First-principles data

| compound | symmetry | system | expt. | theory | calculated E_gap [eV] |
|---|---|---|---|---|---|
| BaRbFe4As4 | Cmmm | treated as non-magnetic | - | r2SCAN meta-GGA | 0.00 |
| ReMoO6 | P4mm | +3% uniaxial deformation along [100], cell otherwise fixed | - | DFT (PBEsol) | 0.00 |
| tetragonal ZrO2 | - | - | band gap 5.8 eV (tetragonal) | PW91 | 4.04 |
| NaSmNi4Si2 | P-6m2 | - | - | DFT (PBEsol) | 0.00 |
| Cs2Sn2Cl5Br | Cmmm | - | - | r2SCAN meta-GGA | 0.71 |
| Fe3CoB4 | Pm | +3% uniaxial strain along [010] | - | DFT (PBE) | 0.00 |
| 6H-SiC | P63mc | - | band gap 2.86 eV (α (mainly 6H), 298 K) | DFT (PBEsol) | 1.91 |
| Fe7Ni | Im-3m | -1.5% uniaxial strain along [110] | - | DFT (PBE) | 0.00 |
| BaH2 | Pnma | uniaxial strain ∥ [100]: -2.4% | - | HSE06@PBE | 3.45 |
| Al4P3As | Amm2 | - | - | HSE06@PBE | 2.06 |
| Mg4SnSiO8 | F-43m | (001)-plane biaxial strain: +3%, cell clamped out of plane | - | PBE0@PBE | 5.00 |
| Ga6N5P | Cm | (001) in-plane biaxial strain of +3% | - | PW91 | 0.00 |